DFT results

BLYP predicts that TiAl₃O₆ (R3, rhombohedral) (remark: doubtful: it includes the strain energy of another functional's geometry) has an Al₂O₃–Ti₂O₃ mixing energy (R3̄c endmembers as reference) of 80.66 meV/atom.